{"formula": "ordered Cs₀.₅K₁.₅AgBi", "sg": "Pm", "xc": "GGA-PBE", "mixing enthalpy with respect to Cmcm K₂AgBi and Cmcm Cs₂AgBi [meV/atom]": 11.38}